* Gd-Y-Mn-Sn compound Gd2YMn4Sn4 (space group Immm): GGA-PBEsol (remark: not the ground state) formation energy from the elements -0.29 eV atom⁻¹
* strontium cobalt antimonide Sr2Co3Sb4 (space group P-4m2): WC (remark: doubtful: it includes the strain energy of another functional's geometry) formation energy from the elements -0.39 eV atom⁻¹
* B6NAs5 (space group Pmm2): PET-OMat-S (machine-learned potential) formation energy from the elements 0.05 eV atom⁻¹
* tungsten oxide WO2 (space group I4_1/amd): TM (remark: doubtful: it includes the strain energy of another functional's geometry) formation energy from the elements -1.73 eV atom⁻¹; vs expt.: WO2 (P21/c): formation enthalpy -563 kJ/mol (298 K)
* hafnium niobium tin sulfide HfNbSnS6 (space group R3): r2SCAN+rVV10 formation energy from the elements -1.18 eV atom⁻¹
* Ag5Se2Cl (space group C2/m): HSE06 hybrid DFT formation energy from the elements -0.25 eV atom⁻¹
* Ag-Au-In compound Ag2AuIn4 (space group C2/m): optB88-vdW (remark: doubtful: it includes the strain energy of another functional's geometry) formation energy from the elements -0.04 eV atom⁻¹
* RaSSrTe (space group Cm): GGA-PBEsol formation energy from the elements -1.83 eV atom⁻¹
* zinc copper aluminum telluride ZnCu2Al2Te6 (space group P1): GGA-PBEsol formation energy from the elements -0.22 eV atom⁻¹
* plutonium copper silicide PuCu2Si2 (space group I4/mmm): r2SCAN meta-GGA formation energy from the elements -0.53 eV atom⁻¹
* C8Si4VZr3 (space group P1): SevenNet-l3i5 (machine-learned potential) formation energy from the elements -0.11 eV atom⁻¹
* Ag-Al compound Ag2Al (space group C2/c): GGA-PBEsol formation energy from the elements -0.12 eV atom⁻¹
* Mn-Ru-Co compound MnRu2Co3 (space group C2/m): HSE06 hybrid DFT (remark: doubtful: it includes the strain energy of another functional's geometry) formation energy from the elements 0.21 eV atom⁻¹
* Mg2CdSnO4 (space group Imm2): r2SCAN meta-GGA formation energy from the elements -1.82 eV atom⁻¹
* zirconium gold fluoride ZrAuF6 (space group Fm-3m): PET-MAD-S 1.6 (machine-learned potential) formation energy from the elements -2.74 eV atom⁻¹
* S3SeSn2Te2V (space group Cm): rev-vdW-DF2 formation energy from the elements -0.40 eV atom⁻¹
* Al5P4Sb (space group R3m): r2SCAN meta-GGA formation energy from the elements -0.59 eV atom⁻¹
* MgTi3Fe8 (space group R3m): MACE-MPA-0 (machine-learned potential) formation energy from the elements -0.21 eV atom⁻¹
* UPd2Al3 (space group P6/mmm): GGA-PBEsol (remark: not the ground state) formation energy from the elements -0.52 eV atom⁻¹
* LaTaSbO6 (space group P312): GGA-PBEsol formation energy from the elements -2.58 eV atom⁻¹
* Nb-Ru-Co compound NbRu2Co (space group Pmm2): DFT-LDA (remark: doubtful: it includes the strain energy of another functional's geometry) formation energy from the elements -0.15 eV atom⁻¹
* Sr-Mg-Bi compound SrMg5Bi4 (space group P-3m1): SevenNet-l3i5 (machine-learned potential) formation energy from the elements -0.37 eV atom⁻¹
* C2HfSiTi3 (space group Cmcm): r2SCAN meta-GGA formation energy from the elements -0.91 eV atom⁻¹
* Ta-Pt-Al compound TaPt4Al5 (space group P4/mmm): r2SCAN-L (remark: doubtful: it includes the strain energy of another functional's geometry) formation energy from the elements -0.77 eV atom⁻¹